{"formula": "MnInGaO₄", "sg": "Imma", "case": "600 K", "xc": "r2SCAN+U", "wavenumber below which vibrational modes carry 50% of the heat current [1/cm]": 63, "wavenumber below which vibrational modes carry 90% of the heat current [1/cm]": 155}
{"formula": "thortveitite-type In₂Si₂O₇", "case": "300 K", "xc": "r2SCAN", "wavenumber below which vibrational modes carry 50% of the heat current [1/cm]": 73, "wavenumber below which vibrational modes carry 90% of the heat current [1/cm]": 192}
{"formula": "CsBa₂SnS₄Cl", "sg": "I4/mcm", "case": "600 K", "xc": "r2SCAN+rVV10", "wavenumber below which vibrational modes carry 50% of the heat current [1/cm]": 35, "wavenumber below which vibrational modes carry 90% of the heat current [1/cm]": 96}
{"formula": "Lu3Au3Sb4", "sg": "I-43d", "case": "at 300 K", "xc": "r2SCAN", "wavenumber below which vibrational modes carry 50% of the heat current [1/cm]": 24, "wavenumber below which vibrational modes carry 90% of the heat current [1/cm]": 72}
{"formula": "tusionite (MnSn(BO₃)₂)", "case": "300 K", "xc": "r2SCAN+U", "wavenumber below which vibrational modes carry 50% of the heat current [1/cm]": 86, "wavenumber below which vibrational modes carry 90% of the heat current [1/cm]": 197}
{"formula": "Zn2MnTa2O8", "sg": "C2/c", "case": "at 300 K", "xc": "r2SCAN+U", "wavenumber below which vibrational modes carry 50% of the heat current [1/cm]": 48, "wavenumber below which vibrational modes carry 90% of the heat current [1/cm]": 170}
{"formula": "CaSnO₂S", "sg": "P4mm", "case": "300 K", "xc": "r2SCAN", "wavenumber below which vibrational modes carry 50% of the heat current [1/cm]": 76, "wavenumber below which vibrational modes carry 90% of the heat current [1/cm]": 236}
{"formula": "Sr₃ScIrO₆", "sg": "R3̄c", "case": "600 K", "xc": "r2SCAN", "wavenumber below which vibrational modes carry 50% of the heat current [1/cm]": 77, "wavenumber below which vibrational modes carry 90% of the heat current [1/cm]": 263}
{"formula": "SrSe2", "sg": "I4/mcm", "case": "at 300 K", "xc": "r2SCAN+rVV10", "wavenumber below which vibrational modes carry 50% of the heat current [1/cm]": 61, "wavenumber below which vibrational modes carry 90% of the heat current [1/cm]": 115}
{"formula": "LiSrN", "sg": "P4₂/mmc", "case": "600 K", "xc": "r2SCAN", "wavenumber below which vibrational modes carry 50% of the heat current [1/cm]": 85, "wavenumber below which vibrational modes carry 90% of the heat current [1/cm]": 301}
{"formula": "MgGa₂TeSe₃", "sg": "P1", "case": "300 K", "xc": "r2SCAN+rVV10", "wavenumber below which vibrational modes carry 50% of the heat current [1/cm]": 36, "wavenumber below which vibrational modes carry 90% of the heat current [1/cm]": 80}
{"formula": "MnSbO4", "sg": "Cmmm", "case": "at 600 K", "xc": "r2SCAN+U", "wavenumber below which vibrational modes carry 50% of the heat current [1/cm]": 116, "wavenumber below which vibrational modes carry 90% of the heat current [1/cm]": 299}